Simulation summary

Crystal; Symmetry; System; Functional; Remark; Result
polar orthorhombic HfO2; No. 29; Sr_{Hf}, μ_tot(q = +2) = 2 μB, μ_tot(q = +1) = 1 μB, q = +1 in a metastable atomic configuration; DD-r²SCAN; the same atoms are lower as another defect; "mass-weighted structural difference ΔQ = (Σ mi ΔR_i²)^½ between charge states +2 and +1 3.35 amu^½ Å; maximum atomic displacement between charge states +2 and +1 0.20 angstrom"
reaction Ni(CH2CHCH2)(Cp)* → Ni(CH2CHCH2)* + (Cp)* on Ni/Si-terminated NiSi(111) precovered with 7.8 Ni per nm²; -; in-plane cell area 1.16 nm²; optB88-vdW//rev-vdW-DF2; "the same calculation in rev-vdW-DF2 missed its lab check on clean surfaces' barriers; the clean surface was searched harder than the layer; only an estimate, as no saddle converged; it binds differently on the clean surface; the clean surface's value is doubtful"; ΔEa,app (covered − clean), with gas-phase reference states -1.83 eV
wurtzite AlN; No. 186; B_{Al}-Zr_{Al} pair, charge 0, spin 1/2, about C1 symmetry, nucleus: Al with 4 N at 1.89 to 1.91 Å, 5.31 Å from the atom with the most spin; r²SCAN on HSE06 geometries; the isotropic part lacks core polarization; "²⁷Al isotropic hyperfine coupling constant 16.6 MHz; ²⁷Al dipolar hyperfine coupling b (A∥ = a_iso + 2b) 0.89 MHz"
reaction Ru(C6H6)(chd)* → Ru(cyclo[CCHCHCHCHCH])(chd)* + H* on Al-terminated RuAl(100) precovered with 4.3 C2H5 per nm²; -; 1.61 nm² cell, chd: 1,3-cyclohexadiene; harmonic transition-state theory on RPBE//rev-vdW-DF2; "the barrier may be too high, as the path starts above the reactants' lowest state; the barrier may be too low, as DFT didn't follow the whole path; may be too fast, as any rise to the separated fragments isn't counted"; decadic logarithm of the reactive sticking coefficient at 300 °C in the absence of blocking by the layer -40.4
splitting of adsorbed HfF3 into adsorbed HfF2 and one fluorine adatom on the silicon-terminated (210) face of HfSi (axis lengths b < c < a); -; -; harmonic transition-state theory on r²SCAN+rVV10//rev-vdW-DF2; the same calculation in rev-vdW-DF2 missed its lab check on barriers; "log10(kf/s⁻¹) at 200 °C -1.8; log10(kf/s⁻¹) at 300 °C 0.7; log10(kf/s⁻¹) at 400 °C 2.5; common logarithm of the rate constant of the back reaction in s⁻¹ per site, at 300 °C and unit coverages 8.4"
elementary step AlI3* → AlI2* + I* on the Al-terminated (110) surface of Al3Ti at a preadsorbed Al coverage of 17.1 nm⁻²; -; in-plane cell area 1.4 nm²; harmonic transition-state theory on RPBE//rev-vdW-DF2; may be too fast, as any rise to the separated fragments isn't counted; log10 of the reaction probability per gas-surface collision at 300 °C -0.4
monoclinic ZrO2; No. 14; F_{O}-Sc_{Zr} pair, charge +1, spin 1/2, on the O site with 3 Zr at a mean 2.09 Å, about C1 symmetry, nucleus: F with 2 Zr at 2.18 to 2.29 Å and 1 Sc at 2.19 Å, part of the defect, 2.79 Å from the atom with the most spin; HSE06; in a test radical the isotropic part was over 25% off the all-electron value; "¹⁹F isotropic hyperfine interaction A_iso 13.8 MHz; axial component b of the fluorine-19 hyperfine interaction (A∥ = a_iso + 2b) 14.8 MHz"
Sn_n cluster (n = 3) on silylated α-cristobalite SiO2(101) (OSiMe3 coverage 2.4 nm⁻², OH coverage 2.4 nm⁻²); -; most stable configuration found, no reaction with the surface; PBEsol; "the same calculation in r2SCAN+rVV10 missed its lab check; an atom lies within the surface; may include a change of the surface itself; includes the cost of raising sunken adatoms to the surface; a cluster changed between flat and heaped in this method; the flat form isn't level"; "Eb = [n E_adatom/slab − E_cluster/slab − (n − 1) E_slab]/n 1.55 eV; detachment energy of one atom to an isolated adatom 2.60 eV"
clean NiO(100); -; "etch step *OH + *OH → *O + H2O(g) (H2O forming from OH and a neighbouring OH; once the site has reacted with 2 HF), surface area of 1.38 nm² per cell"; r²SCAN+rVV10; "not checked against measurements; no Hubbard U; the initial surface may have a lower form; the reference surface relaxed to a lower form"; E_rxn to the isolated products 1.25 eV
near-interface oxygen vacancy in a-SiO2/a-InGaZnO4, structural model 2; -; 1.8 Å into the amorphous SiO2 from interface 1, total charge 0, reaction: among the atoms of Si-Si + NH3, a step that breaks Si-H and N-H and forms Si-H and N-H; r²SCAN; "one path at one site in one model; only one step of a longer route, starting from an intermediate; not checked against measurements"; "IS energy referenced to the separated reactants, neutral site and gas-phase NH3 -2.25 eV; final-state energy, EFS, with the bare neutral site and NH3 in the gas phase as the energy zero -2.25 eV"
low-density a-InGaZnO4 model with ρ = 5.53 g·cm⁻³; -; "In atom (bonded to 4 O; to 5 O without the defect; 3.31 Å from the defect) at an O vacancy with one H 2.7 Å away (charge -1; as H on metal; the missing O was bonded to 2 In and 1 Zn; the metals nearest to the vacant site are Zn at 1.7 Å, In at 1.7 Å, In at 2.3 Å, Zn at 3.2 Å and In at 3.3 Å)"; r²SCAN; "such values missed their lab check, which had only other elements; a learned potential made the glass; metals trap two of the electrons, and in HSE06 such forms are almost never as stable as charge +1; the sign means little, as η is near 1"; "¹¹⁵In nuclear quadrupole coupling constant (C_Q) -236 MHz; electric-field-gradient (EFG) asymmetry η 0.90"
C1 N4 Si2; No. 41; Sb_{C}; r²SCAN; -; "r_min(Sb–N), charge state q = +1 1.87 angstrom; off-center displacement of Sb (charge state +1) 0.98 angstrom; r_min(Sb–N), charge state q = 0 1.88 angstrom; off-center displacement of Sb (charge state 0) 0.94 angstrom; r_min(Sb–N), charge state q = -1 1.92 angstrom; off-center displacement of Sb (charge state -1) 0.96 angstrom"